DFT results

| crystal | space group | system | functional | remark | result |
|---|---|---|---|---|---|
| AsOsZr | P31m | antimony on the arsenic site (next to 6 Os and 3 Zr), sublattice concentration 1/9 | MS-B86bl | doubtful: the cells may differ in a second way, such as a distortion that only some of them made, so their differences needn't come from the stated change | electronic DOS in a window of about ±0.4 eV centered on the Fermi energy 0.442 states/eV per atom |
| PtRu6 | C2/m | neutral carbon interstitial defect, 35-atom supercell | r2SCAN+SOC | - | electronic DOS in a window of about ±0.4 eV centered on the Fermi energy 0.931 states/eV per atom |
| ZrNiGe | P63mc | (10-10) surface, 10.6 Å film | PET-OMat-S (machine-learned potential) | - | surface energy σ 2.04 J/m^2 |
| MgPb4S4Se | Imm2 | - | mBEEF | - | average electron effective mass 0.26 m_e |